Computed values

| compound | system | method | remark | result |
|---|---|---|---|---|
| Ni(iPr-amd)2 adsorbed on Ni/Si-terminated NiSi(111) | iPr-amd: N,N'-diisopropylacetamidinate | optB88-vdW//rev-vdW-DF2 | the same calculation in rev-vdW-DF2 missed its lab check | chemisorption or physisorption energy (negative if bound) -3.80 eV; formation energy referenced to solid Ni and gas-phase CH₄, NH₃ and H₂ 10.87 eV |
| MoF₆ adsorbed on Ru(0001) precovered with 1 ML H in fcc hollows | intact molecule, surface coverage 0.99 nm^-2 | vdW-DF2 | not checked against measurements | E_slab+ads − E_slab − E_ads,free -0.62 eV |
| BCl₃ adsorption complex on clean Ti(0001) | intact molecule, surface coverage 0.84 nm^-2 | vdW-DF2 | the same calculation in r2SCAN+rVV10 missed its lab check; at best metastable, as a reacted form is lower in r2SCAN+rVV10 | E_slab+ads − E_slab − E_ads,free -2.08 eV |
| CoCp2 adsorbed on bare monoclinic ZrO2(-111) | intact molecule, surface coverage 0.75 nm^-2 | HSE06-D3//r2SCAN+rVV10 | not checked against measurements | E_slab+ads − E_slab − E_ads,free -1.16 eV |
| SiMe2(NMe2)2 adsorbed on TiN(111), with a full layer of NH in the places of the next N | coverage 1.08 per nm², intact | rev-vdW-DF2 | not checked against measurements; an idealized termination | E_slab+ads − E_slab − E_ads,free -0.55 eV |
| AlMe3 adsorbed on hydroxylated monoclinic HfO2(001), with 7.6 bridging OH per nm² | intact molecule, surface coverage 0.95 nm^-2 | rev-vdW-DF2//r2SCAN+rVV10 | not checked against measurements; counts from the monomer, though the vapour can be largely dimers | E_slab+ads − E_slab − E_ads,free -1.46 eV |
| SiH2(NHtBu)2 adsorbed on bare rutile SnO2(110) | intact molecule, surface coverage 0.58 nm^-2 | r2SCAN+rVV10 | not checked against measurements; depends on the slab's thickness; at best metastable, as a reacted form is lower in r2SCAN+rVV10 | E_slab+ads − E_slab − E_ads,free -2.61 eV |
| Cr(CO)₆/anatase-TiO₂(101), clean surface | intact molecule, surface coverage 0.86 nm^-2 | RPBE-D3//r2SCAN+rVV10 | not checked against measurements | E_slab+ads − E_slab − E_ads,free -0.54 eV |
| CF2 adsorbed on amorphous SiO2 with 4.1 OH per nm² | coverage 0.69 per nm², intact | rev-vdW-DF2//r2SCAN+rVV10 | the same calculation in r2SCAN+rVV10 missed its lab check; one small patch, and a learned potential made the glass; the surface is metastable, as it has a lower form; at best metastable, as a reacted form is lower in r2SCAN+rVV10 | E_slab+ads − E_slab − E_ads,free -0.50 eV |
| HCl adsorbed on a free monolayer of WSe2 | coverage 0.66 per nm², intact | HSE06-D3//r2SCAN+rVV10 | not checked against measurements | E_slab+ads − E_slab − E_ads,free -0.25 eV |
| CO2 adsorbed on amorphous Si3N4 with 4.3 NH2 and 4.3 NH per nm² | coverage 0.86 per nm², intact | RPBE-D3//r2SCAN+rVV10 | not checked against measurements; one small patch, and a learned potential made the glass; the surface is metastable, as it has a lower form; at best metastable, as a reacted form is lower in r2SCAN+rVV10 | E_slab+ads − E_slab − E_ads,free -0.42 eV |
| SO₂ adsorption on Si(100)-2×1 with a single Cl on each atom of every dimer | intact molecule, surface coverage 0.85 nm^-2 | HSE06-D3//r2SCAN+rVV10 | not checked against measurements; at best metastable, as a reacted form is lower in r2SCAN+rVV10 | E_slab+ads − E_slab − E_ads,free -0.20 eV |
| SiH₃N(CH₃)₂ on Ni-terminated delta-Ni₂Si(100) (axes b < a < c) | - | optB88-vdW//rev-vdW-DF2 | the same calculation in rev-vdW-DF2 missed its lab check; some starts fell apart, so it may be short-lived | chemisorption or physisorption energy (negative if bound) -2.16 eV; formation energy w.r.t. CH₄(g) + NH₃(g) + SiH₄(g) + H₂(g) -0.58 eV |
| acetylacetone (enol) adsorbed on bare monoclinic WO3(001) | intact molecule, surface coverage 0.92 nm^-2 | ωB97M-V//r2SCAN+rVV10 | - | E_slab+ads − E_slab − E_ads,free -1.42 eV |
| BCl3 adsorbed on bare InP(110) | coverage 0.68 per nm², intact | ωB97M-V//r2SCAN+rVV10 | the same calculation in r2SCAN+rVV10 missed its lab check | E_slab+ads − E_slab − E_ads,free -1.50 eV |
| HNMe2 adsorbed on hydroxylated bixbyite Y2O3(111), with 3.1 bridging OH per nm² | coverage 0.52 per nm², intact | RPBE-D3//r2SCAN+rVV10 | not checked against measurements | E_slab+ads − E_slab − E_ads,free -1.02 eV |